DFT results

r2SCAN+U run on rubidium plutonium bromide (Rb3Pu2Br8) [C2/m] finished: spontaneous magnetization = 0.22 T, DOS spin polarization at E_F = 100 %